Simulation summary

| Crystal | Symmetry | Case | Theory | Remark | Result |
|---|---|---|---|---|---|
| Pd₂Pt₃ | R3̄m, No. 166 | lattice fixed to that of Pd₂Ni₃ | PBE | - | density of states within about 0.2 eV of the Fermi level 1.398 states/eV per atom |
| ordered Si₁.₅Ge₀.₅C | Imm2, No. 44 | (001) biaxial strain, ε = -3% | r²SCAN | - | density of states within about 0.2 eV of the Fermi level 0.114 states/eV per atom; mean in-plane stress, positive in tension -9.020 GPa |
| TiTa₃Mo₄ | Cmm2, No. 35 | (010) biaxial strain, ε∥ = +1%, ε⊥ = 0 | r²SCAN | - | density of states within about 0.2 eV of the Fermi level 0.920 states/eV per atom; energy relative to the unstrained cell 4.768 meV/atom; mean in-plane stress, positive in tension 4.726 GPa |
| Ge₃C₂ | Cm, No. 8 | (001) biaxial strain, ε = +0.75% | GFN1-xTB (tight binding) | doubtful: it relaxed to a cell whose proportions differ from the given one's by over 8% | density of states within about 0.2 eV of the Fermi level 0.152 states/eV per atom; energy relative to the unstrained cell 0.759 meV/atom; mean in-plane stress, positive in tension 1.043 GPa |
| YSc | P6̄m2, No. 187 | +1.5% axial strain along [0001] at fixed cross-section | WC | - | density of states within about 0.2 eV of the Fermi level 1.949 states/eV per atom; mean Fermi velocity 2.532 10⁵ m/s |
| SnPtTe4 | C2/m | - | PBE+D3(BJ) | - | density of states within about 0.2 eV of the Fermi level 0.435 states/eV per atom |
| FeTaS₄ | P6̄m2, No. 187 | - | SCAN | - | density of states within about 0.2 eV of the Fermi level 0.441 states/eV per atom; spin polarisation near the Fermi level -32.54 %; largest spin moment on one atom 2.132 μB |
| ZrTaWN₃ | P3m1, No. 156 | - | rVV10 | - | density of states within about 0.2 eV of the Fermi level 0.452 states/eV per atom |
| PbCdH₄ | P4/mmm, No. 123 | - | PBEsol | - | density of states within about 0.2 eV of the Fermi level 0.136 states/eV per atom |
| Fe₂Co₂PtNi | P4/mmm, No. 123 | - | AM05 | - | density of states within about 0.2 eV of the Fermi level 1.001 states/eV per atom; spin polarisation near the Fermi level -68.18 %; largest spin moment on one atom 2.760 μB |
| CuScO₂ | P4/mmm, No. 123 | - | rSCAN | - | density of states within about 0.2 eV of the Fermi level 0.287 states/eV per atom; mean Fermi velocity 5.325 10⁵ m/s |
| ZrTaC₂ | R3̄m, No. 166 | +4.5% shear deformation between [11̄00] and [0001] | PBEsol | - | density of states within about 0.2 eV of the Fermi level 0.272 states/eV per atom; mean Fermi velocity 7.391 10⁵ m/s |